{"formula": "BeCdHgTe3", "sg": "Cm", "case": "(010) surface, 4.3 Å film", "xc": "HISS+SOC", "EA [eV]": 3.04}
{"formula": "Ba2AlNbO6", "sg": "P4/mmm", "xc": "r²SCAN", "cell parameter a [Å]": 4.012, "c [Å]": 7.999}
{"formula": "InGaAl3P5", "sg": "Imm2", "case": "(100)-oriented surface, 5.9 Å thick", "xc": "r2SCAN+SOC", "remark": "doubtful: it includes the strain energy of another functional's geometry", "surface energy σ [J m-2]": 1.00}
{"formula": "Pd3Sn4", "sg": "R-3m", "case": "(10-11)-oriented surface, 11.0 Å thick", "xc": "GGA-PBEsol", "average DOS within approximately ±0.2 eV of the Fermi level [states/eV per atom]": 0.443}
{"formula": "CaMgIn", "sg": "Pnma", "case": "(001) surface, 8.7 Å film", "xc": "AM05", "work function φ [eV]": 2.61}
{"formula": "Mg3Pd4Sb", "sg": "R-3m", "case": "neutral Mg vacancy (VMg) (14-fold site), 32-atom supercell, referenced to the pure elements", "xc": "r2SCAN+D3(BJ)-ATM", "formation enthalpy [eV]": 2.11}
{"formula": "corundum-type In2S3", "case": "Nb atom occupying an In lattice site (NbIn), 1 out of 12", "xc": "DD-PBE0", "remark": "doubtful: the k-mesh, or the interpolation on it, may be too coarse", "calculated largest energy gap near the Fermi level [eV]": 0.773, "calculated energy of the lowest unoccupied state relative to the highest occupied state [eV]": 0.000, "total spin magnetic moment of the cell [μB]": 0.500, "largest local magnetic moment (spin contribution) [μB]": 0.336, "experiment": "undoped In2S3 (β, I41/amd): band gap 2.1 eV (indirect)"}
{"formula": "Ag2S3", "sg": "Fdd2", "xc": "PET-MAD-S 1.6 (machine-learned potential)", "volume per atom [Å³ per atom]": 23.4}
{"formula": "Bi2O2BrI", "sg": "P4mm", "case": "sheet, layer count 1", "xc": "HSEsol", "remark": "doubtful", "EA [eV]": 4.83}
{"formula": "SrZnO2", "sg": "P3_121", "xc": "MACE-MPA-0 (machine-learned potential)", "G_VRH [GPa]": 29.28, "E_VRH [GPa]": 79.05, "single-crystal elastic constant C11 [GPa]": 132.2, "single-crystal elastic constant C12 [GPa]": 79.48, "single-crystal elastic constant C13 [GPa]": 63.45, "single-crystal elastic constant C33 [GPa]": 118.3}
{"formula": "Cd4HgZn3Se8", "sg": "Cm", "case": "neutral Se vacancy (VSe) (site 5 of 8), periodic cell with 32 atoms", "xc": "HSE", "calculated largest energy gap near the Fermi level [eV]": 1.526, "calculated energy of the lowest unoccupied state relative to the highest occupied state [eV]": 1.526}
{"formula": "HfZrNb2N4", "sg": "P-1", "case": "S atom occupying a N lattice site (SN) (next to 1 Hf, 3 Nb and 2 Zr), 1 out of 16", "xc": "GGA-PBEsol", "remark": "doubtful: the cell isn't fully relaxed", "energy of substitution [eV]": 2.13}
{"formula": "In2Al3P2As3", "sg": "Imm2", "case": "neutral As-on-P antisite (AsP) (next to 4 Al), 30-atom supercell, referenced to the pure elements", "xc": "r²SCAN", "formation enthalpy [eV]": 0.14}
{"formula": "In3Al4As5Sb2", "sg": "Cm", "case": "Cd atom occupying an In lattice site (CdIn) (site 2 of 3), 1 out of 9", "xc": "HSE", "calculated largest energy gap near the Fermi level [eV]": 0.887, "calculated energy of the lowest unoccupied state relative to the highest occupied state [eV]": 0.000}
{"formula": "1T-NbTe2", "case": "sheet, 2-layer", "xc": "HISS", "calculated energy gap [eV]": 0.00, "experiment": "bulk NbTe2 (C2/m): band gap 0 eV (a metal, no gap)"}
{"formula": "Cd5S3Te2", "sg": "Cm", "case": "N atom occupying a S lattice site (NS) (site 3 of 3), 1 out of 9", "xc": "GGA-PBEsol", "calculated largest energy gap near the Fermi level [eV]": 0.328, "calculated energy of the lowest unoccupied state relative to the highest occupied state [eV]": 0.000, "experiment": "CdS0.6Te0.4 (alloy): optical gap 1.54 eV (film, direct allowed transition, Tauc plot)"}
{"formula": "CaLaSe2", "sg": "I4_1/amd", "case": "S atom occupying a Se lattice site (SSe), 1 out of 16", "xc": "r²SCAN", "cell parameter a [Å]": 6.018, "c [Å]": 12.01, "average nearest-neighbor distance at the 6-coordinate dopant site [Å]": 2.949, "per-atom volume change ΔV/V_0 [%]": -0.662}
{"formula": "YTe2", "sg": "P4/nmm", "case": "(100)-oriented surface, 19.7 Å thick", "xc": "HSE12s", "work function φ [eV]": 5.53}
{"formula": "UNi5", "sg": "F-43m", "xc": "HSE", "calculated energy gap [eV]": 0.00}
{"formula": "RhPtNi2", "sg": "I-4m2", "case": "(100) surface, 7.3 Å film", "xc": "r²SCAN", "net magnetization [μB/atom]": 0.80}
{"formula": "SrLa3Au4", "sg": "P4/mmm", "case": "neutral La vacancy (VLa) (site 1 of 3), 32-atom supercell, referenced to the pure elements", "xc": "PET-OMat-S (machine-learned potential)", "formation enthalpy [eV]": 1.43}
{"formula": "Pb2ZnO2Cl2", "sg": "C2/m", "case": "sheet, 2-layer", "xc": "LDA", "calculated energy gap [eV]": 2.62}
{"formula": "Pd2Cu7Al2Sn", "sg": "Imm2", "xc": "GGA-PBEsol", "volume per atom [Å³ per atom]": 13.1}
{"formula": "D024 TiPt3", "case": "Ir atom occupying a Pt lattice site (IrPt) (site 2 of 2), 1 out of 24", "xc": "GGA-PBEsol", "average DOS within approximately ±0.4 eV of the Fermi level [states/eV per atom]": 0.521}